Crystal  Case  Functional  Remark  Desorption energy of both gaseous products [eV]
HfO2(001) in the monoclinic phase, hydroxylated with 7.6 bridge-site OH per nm²  etch step *Hf + *OH + HCl(g) + H2O(g) → *Hf-Cl + H2O(g) + H2O(g) (HCl turning OH into H2O, with H2O as the proton's relay), 1.06 nm² slab cell  r2SCAN+rVV10  not checked against measurements; a better way to the gas may need less  2.12